Computed values

Q: What does r²SCAN give for BeSnAs2 (space group Pna21, no. 33)?
A: The V/N is 22.2 Å3/atom.

Q: What does r²SCAN give for a (116) slab of La4O4TeSe (space group P4/mmm, no. 123)?
A: The γ_surf is 0.85 J/m².

Q: What does r²SCAN give for MoNi4Cu2Bi (space group I-4m2)?
A: The net magnetization is 0.00 μB/atom.

Q: What does r²SCAN give for He_i in CaPd3O4 (space group Pm-3n, no. 223)?
A: The net cell magnetic moment change ΔM for one added He atom is 0.00 Bohr magnetons.

Task: estimate the r²SCAN result for SrLaAgHgO4 (space group P2/m, no. 10).
Answer: heat of formation -2.10 eV/atom

Q: What does r²SCAN give for Y11ScCo35GaB24 (space group Cm, no. 8)?
A: The B0 is 204 GPa.

Task: estimate the HSEsol result for PbTi(BO3)2 (space group R-3, no. 148).
Answer: net magnetization 0.00 μB/atom

Q: What does r²SCAN give for SrCu4As2 (space group R-3m)?
A: The net magnetization is 0.00 μB/atom.

Task: estimate the learned potential, on a structure that it relaxed and DFT didn't result for the (001) surface of NiIrP (space group P4/nmm) (slab: large).
Answer: hydrogen adsorption energy predicted by a machine-learning interatomic potential on a structure optimised by the potential rather than by DFT -0.52 eV, sulfur adsorption energy predicted by a machine-learning interatomic potential on a structure optimised by the potential rather than by DFT -2.63 eV and E_ads(H) − E_ads(S) from an MLIP (MLIP-relaxed structure, no DFT relaxation) 2.10 eV

Task: estimate the r2SCAN+rVV10 result for Ra2Bi2O7 (space group Imma).
Answer: V/N 16.9 Å3/atom

Q: What does r2SCAN+rVV10 give for Ta8InTe (space group P4/nmm, no. 129)?
A: The heat of formation is -0.05 eV/atom.

Task: estimate the r²SCAN result for BaO6 (space group P41212).
Answer: ρ 2.31 g/cm³, energy relative to competing phases 177 meV atom⁻¹ and cohesive energy (E_coh) 3.46 eV/atom

Q: What does r²SCAN give for Zr11C8 (space group P2/m, no. 10) (remark: the magnetic order is undecided)?
A: The net magnetization is 0.06 μB/atom.

Task: estimate the r²SCAN result for Gd2Si2O7 (space group C2/m, no. 12).
Answer: highest magnetic moment on any atom 6.86 Bohr magnetons, magnetisation μ0M 0.00 T and energy of the lowest non-ferromagnetic order relative to the ferromagnetic state -3 meV per magnetic atom

Q: What does the study of adsorption in the RPA (on RPBE's orbitals and structures) give for a (0001) slab of Ni2Te (space group P-3m1, no. 164) (sites: 2)?
A: The ΔE_RPA(top − best non-top site) for CO is 0.67 eV.

Task: estimate the r²SCAN result for TiSn2O6 (space group Pbcn, no. 60).
Answer: heat of formation -2.33 eV/atom

Task: estimate the HSEsol result for ordered Sn0.25Ge0.625Si0.125 (space group I-4, no. 82).
Answer: calculated min. direct gap 0.86 eV, bandgap calculated with spin–orbit coupling (SOC) 0.58 eV, ρ 5.32 g/cm³ and energy relative to competing phases 35 meV atom⁻¹

Q: What does HSE06 give for CuInW2O8 (space group C2/c, no. 15)?
A: The calculated min. direct gap is 2.17 eV, the bandgap calculated with spin–orbit coupling (SOC) is 2.10 eV, the ρ is 7.88 g/cm³ and the energy relative to competing phases is 34 meV atom⁻¹.

Task: estimate the r2SCAN+U result for a (100) slab of Cu2Ti5O11 (space group P-1, no. 2) (remark: with the H2O split).
Answer: E_ads (H2O, metal/metalloid ion site) -1.71 eV

Q: What does r²SCAN give for Sr4YO4N (space group I4/m, no. 87)?
A: The shear modulus is 66 GPa and the elastic modulus is 163 GPa.

Q: What does HSE06 give for Mg47Zn6RuN36 (space group P-6, no. 174)?
A: The bandgap calculated with spin–orbit coupling (SOC) is 1.45 eV.

Task: estimate the r²SCAN result for a (100) slab of Ti3VReNiO (space group I41md, no. 109).
Answer: γ_surf 2.87 J/m²

Q: What does r²SCAN give for the (131) surface of ScWB3 (space group Cmcm)?
A: The γ_surf is 2.63 J/m².

Task: estimate the RPBE result for a (001) slab of TiPd5Te (space group P4/mmm, no. 123).
Answer: hydrogen adsorption energy calculated with the RPBE functional -0.08 eV